{"compound": "VNiGe", "space_group": "Pnma, No. 62", "method": "r²SCAN", "field gradient Vzz (V) [×10²¹ V/m²]": -1.34, "field gradient's asymmetry (V)": 0.00, "quadrupole coupling size (V) [MHz]": 1.69, "highest NQR line (V) [MHz]": 0.362, "field gradient Vzz (Ni) [×10²¹ V/m²]": -1.17, "field gradient's asymmetry (Ni)": 0.72}
{"compound": "Sr6Te3SeS2", "space_group": "C2/m", "method": "r2SCAN+rVV10", "field gradient Vzz (Se) [×10²¹ V/m²]": -3.17, "field gradient's asymmetry (Se)": 0.02, "field gradient Vzz (S) [×10²¹ V/m²]": -1.13, "field gradient's asymmetry (S)": 0.02, "quadrupole coupling size (S) [MHz]": 1.90, "highest NQR line (S) [MHz]": 0.948}